DFT results

[r2SCAN meta-GGA] Ba2Au3Ga5 (Ibam): states at the Fermi level = 0.45 per eV per atom
[r²SCAN+rVV10] La₃SnAs (Pnma, No. 62): states at the Fermi level = 0.67 per eV per atom